{"compound": "single Al adatom at an A-type step on Al(111) with 50% Mg in the edge row, at every other site", "method": "transition-state theory on RPBE with r2SCAN+rVV10's prefactor", "remark": "the same calculation in r2SCAN+rVV10 missed its lab check on barriers; the adatom is metastable, as it's lower once it enters or rearranges the surface; the added element's arrangement is assumed; the prefactor is assumed, and may be tenfold off", "edge-diffusion jump rate per path along the base of the step at 25 °C [s⁻¹]": 6.3e+07, "edge-diffusion jump rate per path along the base of the step at 100 °C [s⁻¹]": 5.7e+08, "edge-diffusion jump rate per path along the base of the step at 250 °C [s⁻¹]": 7.1e+09, "edge-diffusion jump rate per path along the base of the step at 400 °C [s⁻¹]": 2.9e+10}
{"compound": "gallium nitride", "space_group": "P63mc", "system": "interstitial beryllium at an a-type threading edge dislocation (TED), Burgers vector 1/3⟨11-20⟩, line along [0001], glide plane (1-100), core structure: 8 ring, one defect per 10.4 Å of line", "method": "r2SCAN", "remark": "this method missed its lab check in Si; the clean core has a lower form, which was corrected for; the core shifts or is rebuilt, so it depends on the defects' spacing", "defect–dislocation interaction energy, attraction counted as positive, Fermi energy 0.5 eV above the valence band edge [eV]": 3.26, "defect–dislocation interaction energy, attraction counted as positive, Fermi energy 2.03 eV above the valence band edge [eV]": 6.85}
{"compound": "N on O's site with added F near the interface of amorphous SiO2 on amorphous InGaZnO4", "system": "1.3 Å into the amorphous InGaZnO4 from interface 1", "method": "TASK", "remark": "one site in one model; one charge is only metastable; includes a wider rearrangement of the stack; an unsure charge correction; its depth differs with its charge; the same calculation in HSE06 missed its lab check", "(+5/+4) charge transition level above the VBM of amorphous InGaZnO4 [eV]": -1.64}
{"compound": "InGaZnO4:Hf (R3m) at a doping concentration of 4.9×10²⁰ cm⁻³ (4% of Zn replaced)", "system": "crystal with separate Ga and Zn layers, periodically repeated neutral dopants, lattice parameters fixed at the undoped r2SCAN values", "method": "r2SCAN", "remark": "not checked against measurements", "⟨Δa/a⟩ expected on full cell relaxation [%]": 0.248, "Δc/c upon cell relaxation [%]": 0.355, "lattice strain ε⊥c for an unconstrained cell [%]": 0.194, "ratio of linear lattice strain to dopant concentration, ε/N [Å^3]": 5.05, "calculated strain-only band gap change ΔEg on doping [eV]": -0.031}
{"compound": "amorphous InGaZnO4 of low density (5.24 g/cm³)", "system": "O atom (of a hydroxyl; neighbours Ga at 1.86 Å (which has 4 O), Zn at 1.92 Å (4 O); H at 0.982 Å; 0.98 Å from the defect) at interstitial H (charge +1; as a hydroxyl; nearest metals Ga at 2.4 Å, Zn at 2.4 Å, In at 3.1 Å, Ga at 3.3 Å and Ga at 3.3 Å)", "method": "r2SCAN with a full core hole", "remark": "such values missed their lab check; a learned potential made the glass", "ΔE_onset (O K-edge XAS, relative to the same atom without the defect) [eV]": 1.79, "O K-edge absorption centroid shift relative to the same atom without the defect [eV]": 1.02}
{"compound": "Si-H cleavage reaction between the HF2⁻ anion and the native oxide layer on Si in aqueous media (cluster model: Si(OSiH3)(SiH3)2-H)", "system": "3 additional explicit water molecules, 1 M etchant, associative mechanism", "method": "LC-ωPBE-D3(BJ)/SMD//B3LYP-D4", "remark": "this method missed its lab check", "Gibbs free energy of activation ΔG‡ at 25 °C for the greatest climb from the reactants or any previously reached minimum [kJ/mol]": 71.9, "common logarithm of the transition-state theory (TST) rate per bond per second in 1 molar etchant at 25 °C": 0.2}
{"compound": "divanadium nitride", "space_group": "P-31m", "system": "B interstitial (B_{i}), alternative low-energy configuration, B coordinated to 6 V and 2 N, 1.96 Å from the closest V site of the defect-free lattice", "method": "r2SCAN", "lowest of the three local vibrational mode energies of B (host atoms fixed) [meV]": 85, "intermediate ħω of the three localized B modes in a rigid host lattice [meV]": 85, "energy of the highest of the three local vibrational modes of B in a frozen host lattice [meV]": 94}
{"compound": "reaction Ir(hfac)(CO)2* + H* → Ir(CO)2* + Hhfac* on Ir(211) precovered with 5.5 H per nm²", "system": "1.82 nm² cell, Hhfac: hexafluoroacetylacetone (enol), hfac: hexafluoroacetylacetonate", "method": "optB88-vdW//rev-vdW-DF2", "remark": "the same calculation in rev-vdW-DF2 missed its lab check on clean surfaces' barriers", "activation energy relative to the separately adsorbed reactants [eV]": 0.74}
{"compound": "amorphous In-Ga-Zn-O (In:Ga:Zn = 10:1:1)", "system": "In atom (bonded to 6 O; 2.73 Å from the defect) at interstitial H (charge +1; as a hydroxyl; nearest metals In at 2.5 Å, In at 2.6 Å, In at 2.6 Å, In at 2.7 Å and In at 3.2 Å)", "method": "LAK on r2SCAN geometries", "remark": "such values missed their lab check, which had only other elements; a learned potential made the glass", "quadrupole coupling constant C_Q of ¹¹⁵In [MHz]": -102}
{"compound": "niobium trialuminide", "space_group": "I4/mmm", "system": "W dissolved, rich limits from the elemental reference phases or the onset of spontaneous vacancy formation, neglecting secondary compound phases", "method": "r2SCAN", "remark": "this method missed its lab check; this route is in doubt", "Nb-rich equilibrium activation enthalpy of diffusion via V_Al, with its most stable site as the zero of energy [eV]": 3.12, "equilibrium activation energy for diffusion by the Al vacancy mechanism, relative to its most stable site (Al-rich limit) [eV]": 6.33}
{"compound": "reaction CO2* → CO* + O* on Si-terminated tetragonal MoSi2(112) precovered with 9.7 CO per nm²", "system": "surface cell area 1.24 nm²", "method": "rev-vdW-DF2", "remark": "this method missed its lab check on clean surfaces' barriers; the layer has a lower arrangement that the search missed; the surface itself rearranges; the layer rearranges into a higher form than its reference, and a lower one may exist; may include a further rebuilding of the surface; the top lies below the separated reactants or products", "transition-state energy relative to the gas-phase reactant [eV]": 0.17, "ΔETS relative to the clean surface (gas-phase reference for both) [eV]": 0.32}
{"compound": "pristine Rh(111)", "system": "ordered monolayer of the amine C8H19N (R-NH2 → RNH2*, R = octyl), 4.02 molecules per square nanometre, with 1 in the computational cell", "method": "optB88-vdW on rev-vdW-DF2 geometries", "remark": "not checked against measurements; noisy by about 0.05 eV", "work function of the bare surface [eV]": 5.45}
{"compound": "reaction AlH(Cp)* → AlH* + (Cp)* on Al/Cu-terminated θ-CuAl2(101)", "method": "r2SCAN+rVV10//rev-vdW-DF2", "remark": "this method puts whole depositions too far uphill", "reaction energy for separately adsorbed reactants and products [eV]": 0.13}
{"compound": "monolayer NbOF2 in the NbOI2 structure", "system": "energy-minimized from a polar starting model", "method": "r2SCAN+rVV10", "remark": "not checked against measurements; another form is lower than the polar one", "shortest niobium–oxygen distance for 6-coordinate niobium [Å]": 1.84, "d_max(Nb–O) for 6-coordinated Nb [Å]": 2.00, "shortest niobium–fluorine distance for 6-coordinate niobium [Å]": 2.07, "d_max(Nb–F) for 6-coordinated Nb [Å]": 2.09}
{"compound": "gas-phase dissociative ionization e⁻ + CrO2H(NMe2) → CrO2(NMe2)⁺ + H + 2 e⁻", "method": "PBE0-D3(BJ)//ωB97X-D3(BJ)", "remark": "not checked against measurements; the double hybrid and the other functionals disagree", "Eth (thermochemical, 0 K) [eV]": 10.93}
{"compound": "monoclinic zirconia", "space_group": "P21/c", "system": "Si–Ga complex (Si_{Zr}–Ga_{Zr}), charge -1, C1 symmetry, local vibrational mode: the highest of 3", "method": "r2SCAN", "fraction of the mode's kinetic energy localized on the defect's Si atom": 0.35, "normalized kinetic energy distribution (KED) weight in the mode for a neighboring O atom 1.66 Å away from the defect's Si": 0.33, "normalized kinetic energy distribution (KED) weight in the mode for a neighboring O atom 1.65 Å away from the defect's Si": 0.24}
{"compound": "pristine Cu(111)", "system": "I atom (bonded to H, and to Cu of the surface) of intact adsorbed HI, areal coverage of 1.14 per square nanometer", "method": "r2SCAN on r2SCAN+rVV10 geometries", "remark": "at best metastable, as a reacted form is lower", "atoms-in-molecules (AIM) charge on I in the ground state [e]": 0.12, "Bader charge of I with the core hole (hole charge included) [e]": 0.32, "number of electrons gained by the adsorbate on core-hole formation from Bader analysis, which overestimates the charge transfer": 0.77}
{"compound": "Sn substituting for Si at the (112)[1-10] symmetric tilt grain boundary in C11b WSi2", "system": "one solute atom per 0.82 nm²", "method": "PBEsol", "remark": "not checked against measurements; the solute relaxes over 1 Å off that site", "impurity segregation energy at the most favourable site with respect to a substitutional lattice site in bulk WSi2 (negative = exothermic) [eV]": -1.02}
{"compound": "bixbyite indium oxide", "system": "vacancy–Zr complex (V_{In}–Zr_{In}), charge -1, spin 1/2, on the In site with 6 O at a mean 2.18 Å and the In site with 6 O at a mean 2.19 Å, about C1 symmetry, nucleus: Zr with 6 O at 1.97 to 2.26 Å, part of the defect, 5.37 Å from the atom with the most spin", "method": "DD-PBE0 on HSE06 geometries", "remark": "this charge is never the stable one; the isotropic part is numerically unsure by about 3 MHz; the isotropic part lacks core polarization", "⁹¹Zr isotropic hyperfine coupling constant [MHz]": -0.03}
{"compound": "α-germanium", "system": "Sn-vacancy complex (V_{Ge}–Sn_{Ge}), energetically preferred configuration in each charge state", "method": "DD-r2SCAN", "charge-state transition level (-/2-) referenced to the VBM [eV]": 0.28, "pressure coefficient of the (-1/-2) charge transition level with respect to the valence band edge [meV/GPa]": 5, "linear pressure coefficient of E_CBM − ε(-1/-2) [meV/GPa]": 43}
{"compound": "vanadium nitride", "space_group": "P-6m2", "system": "In diffusion via vacancies, on the V sublattice, in a pair with one V vacancy", "method": "r2SCAN", "remark": "this method missed its lab check; a structure wasn't relaxed in its final electronic state", "extrinsic diffusion activation energy (fixed vacancy concentration) [eV]": 1.73}
{"compound": "AlSb", "space_group": "F-43m", "system": "interstitial Cu at the intrinsic stacking fault on (111), charge +1", "method": "HSE06 on r2SCAN geometries (VASP)", "remark": "not checked against measurements; uncertain by about 0.005 eV from the potential step across the fault", "minimum segregation energy over sites in the planar fault, for the side of the polar fault on which the defect has the lower energy, negative if bound to the fault [eV]": -0.053}
{"compound": "zirconium carbide", "space_group": "Fm-3m", "system": "O at a vacancy trap on the C sublattice, O adjacent to 6 Zr", "method": "r2SCAN", "QTAIM atomic charge q(O) [e]": -1.46, "O Bader volume [Å^3]": 12.3}
{"compound": "CoFe", "space_group": "Pm-3m", "system": "in tension along [111], other stresses relaxed", "method": "PBEsol", "lateral strain normal to both the tensile axis and [1-10] at 15% elongation [%]": -3.2, "lateral strain normal to both the tensile axis and [1-10] at 17.5% elongation [%]": -3.7}